Within r2SCAN, V4Au2C3 in C2/m is found to have a cell volume per atom of 11.6 Å^3/atom.

A hydrogen interstitial (H$_{i}$) in Ba$_{2}$HfO$_{4}$ in I4/mmm was studied in derived from HSE06, and from the study of a defect (r²SCAN, against HSE06's band edges), where its energy of formation of singly positively charged hydrogen with the Fermi energy at the hydrogen donor level equals 1.63 eV.

The (121) facet of LuAP (lutetium orthoaluminate) was studied in r2SCAN, where its surface formation energy equals 1.74 J m⁻².

Within r2SCAN, Y$_{3}$Zr$_{2}$Sn$_{2}$Sb in P4/nmm is found to have a cell volume per atom of 27.3 Å^3/atom.

Within r2SCAN, YPt$_{2}$Al in P6$_{3}$/mmc is found to have a K$_{0}$ of 137 GPa.

Hf$_{18}$Te$_{17}$ in P4mm was studied in r²SCAN+D3, where its enthalpy of formation equals -0.75 eV atom⁻¹.

Within r2SCAN, Y$_{3}$TaS$_{7}$ in P6$_{3}$mc is found to have a density of 4.51 g/cm3 and an atomisation energy per atom of 5.63 eV atom⁻¹.

Sc$_{8}$B$_{8}$N$_{3}$Br in P3m1 was studied in r2SCAN, where its enthalpy of formation equals -1.29 eV atom⁻¹.

Ba4AgSbTe2 in P4/mmm was studied in r²SCAN+rVV10, where its enthalpy of formation equals -1.37 eV atom⁻¹.

AcSCl in F-43m was studied in r2SCAN, where its K$_{0}$ equals 59 GPa.

Within r2SCAN, the Hf$_{2}$BBi$_{2}$ (0001) surface in P$\bar{3}$m1 (remark: on (0001), next to B and Hf) is found to have a dissociative chemisorption energy of H$_{2}$ with fragments on neighbouring sites at the r²SCAN level of 0.41 eV.

the MnPd$_{2}$ (013) surface in Pnma was studied in PET-MAD, on structures that it relaxed and DFT didn't (remark: on (013), nearest to Mn), where its activation energy for CO$_{2}$* dissociation (ML potential energies and geometries) equals 0.56 eV, its CO$_{2}$ dissociation TS energy from a machine-learning potential on structures it optimized equals -1.28 eV and its dissociative adsorption energy of CO$_{2}$ with fragments on neighboring sites, relaxed and evaluated with a machine-learned potential equals -2.53 eV.